## Ge3Sn2SiN8 (Pm, No. 6)
DFT (PBEsol) results
mean electron mass: 0.23 m_e

## Ruddlesden-Popper Ba2ZrO4 (I4/mmm, No. 139), +1.5% shear strain between [001] and [100]
GLLB-SC results
remark: doubtful
mean electron mass: 0.63 m_e

## Sr4TeSe3 (Imma, No. 74)
DFT (r2SCAN) results
mean electron mass: 0.38 m_e

## stibnite Sb2S3 (Pnma), +0.75% shear strain between [001] and [010]
rev-vdW-DF2 results
mean electron mass: 0.44 m_e

## YAl3O6 (R-3, No. 148)
MS-B86bl results
mean electron mass: 0.41 m_e

## Cs2LiAlH6 (Fm-3m, No. 225), on the lattice of Rb2LiAlH6
TASK results
mean electron mass: 0.48 m_e

## Pb4S2SeTe (R-3m), R-3m order with 20% unlike pairs
DFT (PBEsol) results
remark: doubtful: the gap is so narrow that the bands may be inverted
mean electron mass: 0.12 m_e

## NaBiTi2O6 (R3, No. 146), +2.4% biaxial strain in the (0001) plane
PBEsol+U results
mean electron mass: 0.66 m_e